Simulation summary

Calculations on Cu_Mg (next to 2 S and 2 Te) in Mg3Zn3S2Te4 (P1) (site fraction 1/9) with r²SCAN yield a substitution energy of 2.77 eV. Calculations on the (10-10) surface of MgY4Zn2Al (R-3m) (7.3 Å film) with HSEsol yield a density of states N(E) averaged over approximately EF ± 0.2 eV of 0.790 states/eV per atom.